Simulation summary

P at the Se position (site 5 of 6) in Mg3Cd2ZnSe6 (Cm) (16.7% P-doped) was studied in LAK (remark: doubtful: the moment doesn't fit the electron count, so bands are partly filled on this k-mesh), where its total magnetic moment per cell equals 0.583 μB and its highest spin moment of any atom equals 0.179 μB.
Within DFT-r2SCAN, InGa2AlAs4 (Cm) is found to have a mass density of 4.992 g/cm3, a mean distance to the closest neighbouring atom of 2.476 Å, a lattice parameter a of 15.18 Å, a b-axis length of 4.069 Å, a c lattice constant of 7.068 Å and a lattice angle β of the conventional cell of 117.7 deg.
Within DFT (LDA), an isolated sheet of MoPBr (R3m) (layer number N = 1) (remark: doubtful) is found to have a CBM depth below vacuum of 3.49 eV.
Within DFT-PBE, Ga at the Zn position in Cd2ZnS3 (P3m1) (on 1 of 4 sublattice sites) is found to have a ΔE_sub of 0.99 eV.
Within DFT (LDA), a monoclinic ZrO2(010) slab (P21/c) (t_film = 10.4 Å) is found to have an ionisation energy of 3.83 eV.
A neutral C monovacancy in Ti2CN (P4/mmm) (supercell size: 32 atoms) was studied in WC, where its density of states within about 0.4 eV of the Fermi energy equals 0.314 states/eV per atom.
An isolated sheet of 2H-WSSe (layer number N = 1) was studied in PBE+D3(BJ), where its mean distance to the closest neighbouring atom equals 2.455 Å, its separation of the outermost nuclei along the surface normal equals 3.261 Å and its lattice parameter a equals 3.221 Å.
A (110) film of CoFe (about 10 Å thick, with Pt for the outermost Fe) was studied in DFT-r2SCAN, where its density of states within about 0.2 eV of the Fermi energy equals 0.579 states/eV per atom, its spin polarization P close to the Fermi level equals -54.53 % and its highest spin moment of any atom equals 3.057 μB.